Simulation summary

Crystal, Space group, System, Method, Result
zinc-blende GaSb, F-43m, F on Sb's site, DD-RSH-CAM, "shortest F–Ga separation, defect charge 0 1.99 Å; off-centre displacement of the F atom at charge 0 1.24 Å; shortest F–Ga separation, defect charge -2 1.90 Å; off-centre displacement of the F atom at charge -2 1.24 Å"
monoclinic Ga2O3, -, fluorine interstitial, HSE06 hybrid DFT, "shortest F–Ga separation, defect charge -1 1.92 Å"